DFT results

Calculations on gaseous SnMe(NMe2)3 (name: tris(dimethylamido)(methyl)tin) with B2GP-PLYP-D3(BJ)//ωB97X-D3(BJ) (remark: not checked against measurements) yield a vertical ionization energy of 7.31 eV, a first adiabatic ionization energy of 6.98 eV, an adiabatic electron affinity Eea of 0.01 eV and a vertical detachment energy of the anion of 1.42 eV. Calculations on gaseous BCl(OMe) (name: chloro(methoxo)boron) with r²SCAN-D4//ωB97X-D3(BJ) (remark: not checked against measurements) yield a vertical ionization energy of 8.46 eV, a first adiabatic ionization energy of 6.74 eV, a VEA of 0.21 eV, an adiabatic electron affinity Eea of 0.69 eV and a vertical detachment energy of the anion of 1.33 eV. With ωB97M-V//ωB97X-D3(BJ), we obtain for gaseous MoCp2Cl2 (name: dichlorobis(cyclopentadienyl)molybdenum) (remark: not checked against measurements) a vertical ionization energy of 6.97 eV, a first adiabatic ionization energy of 6.65 eV, a VEA of 0.21 eV, an adiabatic electron affinity (anion is a weakly bound complex of fragments) of 1.73 eV and a vertical electron detachment energy of the weakly bound anionic fragment complex of 3.29 eV. With r²SCAN-D4//ωB97X-D3(BJ), we obtain for gaseous Ti(CF3)Cl3 (name: trichloro(trifluoromethyl)titanium) (remark: not checked against measurements) a vertical ionization energy of 10.84 eV, an adiabatic ionization energy (rearranged cation) of 9.98 eV, a VEA of 2.10 eV, an adiabatic electron affinity Eea of 2.69 eV and a vertical detachment energy of the anion of 3.04 eV.